Computed values

C5N4 (R3c), external pressure of 0.5 GPa by LC-ωPBE -> computed band-gap energy 13.53 eV
ordered Mg0.5Cd0.5S (I-42d) by BLYP (remark: doubtful: it includes the strain energy of another functional's geometry) -> ΔH_f -1.14 eV per atom
Si2CSn (Fmm2), -1.5% isotropic strain within the (010) plane by BEEF-vdW (remark: without LO-TO splitting) -> highest-frequency Γ mode without LO–TO splitting 675 cm-1
CuAl3As2S2 (P-4m2) by r2SCAN -> ε(0) 9.3
CdGaSbSe (R3m) by SevenNet-l3i5 (machine-learned potential) (remark: without LO-TO splitting) -> highest-frequency Γ mode without LO–TO splitting 195 cm-1
BeOsPb (I4mm) by PBEsol -> ΔH_f 0.37 eV per atom
ZrTiBSe (P-6m2) by PBEsol+DMFT -> computed band-gap energy 0.00 eV
Cs2AlBr5 (P4/mmm) by PBEsol+D3(BJ) -> cell volume per atom 34.5 Å^3/atom
Mn2Co3Tl (Cmmm), on the lattice of Mn2Co3Al by AM05 -> density of states within about 0.2 eV of the Fermi energy 0.625 states/eV per atom, spin polarization P close to the Fermi level 58.53 %, maximum local spin moment 2.715 μ_B
Au (Fm-3m), uniaxial strain ∥ [001]: -1.5% by r2SCAN+SOC -> bulk resistivity × MFP, basal plane 8.430 10⁻¹⁶ Ω m², (ρλ)_c 8.599 10⁻¹⁶ Ω m²
ordered ZnSn0.5Si0.5Sb0.5As1.5 (P1) by SevenNet-l3i5 (machine-learned potential) -> incompressibility 53 GPa
LiTiCu4 (F-43m) by BEEF-vdW -> cell volume per atom 13.8 Å^3/atom
Cs2Al2As2S (C2/m), external pressure of 4 GPa by HSE06 -> minimum optical phonon frequency ω_min at the Γ point (imaginary modes negative) 57.35 cm-1
Ir5Ni (P4/mmm), -2% isotropic strain within the (110) plane by SevenNet-0 (machine-learned potential) -> cell volume per atom 13.8 Å^3/atom
HfZrMoZn (P4mm) by SevenNet-0 (machine-learned potential) -> ΔH_f -0.22 eV per atom
ordered Cs0.5K0.5MgSb0.25P0.75 (I4mm) by GW (G0W0@r2SCAN) -> computed band-gap energy 2.23 eV
Sc3Ni2Cd (P4/mmm) by PBEsol -> ΔH_f -0.44 eV per atom
PbGe3O8 (Cmmm) by LDA -> incompressibility 226 GPa
CoCuAl2 (P4/mmm) by PBEsol -> minimum optical phonon frequency ω_min at the Γ point (imaginary modes negative) 111.9 cm-1
Ga2Al5As5Sb2 (R3m) by PBEsol -> ΔH_f -0.32 eV per atom
HfNbCSb (P63mc) by HSE06 -> cell volume per atom 16.4 Å^3/atom
Sc6BiSbPS3 (C2) by rev-vdW-DF2 -> density of states within about 0.4 eV of the Fermi energy 0.450 states/eV per atom
Au3Pd2 (I4/mmm) by r2SCAN -> minimum optical phonon frequency ω_min at the Γ point (imaginary modes negative) 56.50 cm-1
RbTaSBr4 (C2) by DD-r2SCANH -> computed band-gap energy 3.96 eV
Ca2O2Br2Cl (Cm) by LDA -> ΔH_f -2.06 eV per atom
CsRb2Au3Bi2 (R-3m) by MS0 -> cell volume per atom 36.1 Å^3/atom
H4GeNCl3 (R3), external pressure of 0.5 GPa by r2SCAN+D3(BJ) -> cell volume per atom 17.2 Å^3/atom
ScHfIr2 (P4/mmm) by SevenNet-l3i5 (machine-learned potential) -> Voigt–Reuss–Hill shear modulus 25.57 GPa, E_VRH 73.05 GPa, elastic stiffness coefficient c11 173.4 GPa, elastic stiffness coefficient c12 161.9 GPa, elastic stiffness coefficient c13 163.5 GPa, elastic stiffness coefficient c33 225.0 GPa
LaPdIn3 (I4mm) by PBEsol -> computed band-gap energy 0.00 eV
RbAg2RhF6 (R-3) by rVV10 -> effective mass of electrons 0.56 m_0
KTaO3 (Pm-3m), +3.6% shear strain between [001] and [110] by HSEsol -> computed band-gap energy 3.46 eV [experiment: unstrained KTaO3 (perovskite, Pm-3m): band gap 3.6 eV]
BaSrCuO2Se (I4/mmm), +1.5% (001) biaxial strain, out-of-plane dimension fixed by WC -> density of states within about 0.4 eV of the Fermi energy 0.384 states/eV per atom